First-principles data

Crystal, Space group, System, Theory, Remark, Result
Na2CdSiSe4, I-4, "vanadium substitutional on Si, 1/4 substitution", PBEsol, -, total spin moment per cell 0.999 μ_B; largest single-site spin moment (m_max) 0.963 μ_B
α-cristobalite GeO2, P4_12_12, "Ir substitutional on Ge, 1/8 substitution", OFR2, -, total spin moment per cell 3 μ_B; largest single-site spin moment (m_max) 1.736 μ_B
ordered Ge0.5Si2.5N4, I-4, "neutral interstitial N, 28-atom host supercell", PBEsol+D3, -, total spin moment per cell 1 μ_B; largest single-site spin moment (m_max) 0.188 μ_B
In5Ga2As3Sb4, Cm, "neutral Sb antisite on the In site (site 5 of 5), 42-atom host supercell", HSE06, doubtful, total spin moment per cell 0.000 μ_B
CdFe2O4, I4_1/amd, "neutral Fe vacancy, 28-atom host supercell", MS1, -, total spin moment per cell 2 μ_B; largest single-site spin moment (m_max) 4.087 μ_B
alpha-quartz SiO2, P3221, "Na substituting for Si, 1 in 9", PBEsol+SOC, -, total spin moment per cell 1 μ_B; largest single-site spin moment (m_max) 0.383 μ_B; largest orbital moment magnitude on any atom 0.002 μ_B
GaPO2S2, P1, "neutral Cu in an interstitial position, 36-atom host supercell", SCAN+rVV10, -, total spin moment per cell 0.999 μ_B; largest single-site spin moment (m_max) 0.322 μ_B
Sn3S2Se4, P-3m1, "P substitutional on S, 1/8 substitution", PBEsol+D3(BJ), -, total spin moment per cell 0.999 μ_B; largest single-site spin moment (m_max) 0.403 μ_B
CaPdO3, Cmcm, "neutral Ca vacancy, 30-atom cell", WC, -, total spin moment per cell 2 μ_B; largest single-site spin moment (m_max) 0.296 μ_B
Ga3Al3PAs5, Pmm2, "neutral Ga-on-As antisite (next to 4 Al), 24-atom cell", SOGGA, "doubtful: the moment doesn't fit the electron count, so bands are partly filled on this k-mesh", total spin moment per cell 0.681 μ_B; largest single-site spin moment (m_max) 0.114 μ_B
Ta2O5, Cmmm, "Pd substituting for Ta, 25% Pd", MS0, -, total spin moment per cell 1 μ_B; largest single-site spin moment (m_max) 0.291 μ_B
BaAu2SiSe4, I222, "neutral Si antisite on the Au site, 32-atom host supercell", rev-vdW-DF2, -, total spin moment per cell 0.908 μ_B; largest single-site spin moment (m_max) 0.126 μ_B
LaBrI2, P2_1/m, "neutral Li in an interstitial position, 32-atom host supercell", r²SCAN, "doubtful: the moment doesn't fit the electron count, so bands are partly filled on this k-mesh", total spin moment per cell 0.780 μ_B; largest single-site spin moment (m_max) 0.111 μ_B
Cs2Sb2Al2O7, P-3m1, "Ba substitutional on Cs, 1/6 substitution", HSE06, "doubtful: the k-mesh, or the interpolation on it, may be too coarse", total spin moment per cell 0.000 μ_B; largest single-site spin moment (m_max) 0.000 μ_B
In4Ga4Se7Te, Pm, "Pb substitutional on In (site 1 of 4), 12.5% Pb substitution", r2SCAN+rVV10, doubtful, total spin moment per cell 0.187 μ_B; largest single-site spin moment (m_max) 0.033 μ_B
CaPdF4, I4/mcm, "Bi substituting for Ca, 1 in 4", PBEsol, -, total spin moment per cell 0.995 μ_B; largest single-site spin moment (m_max) 0.200 μ_B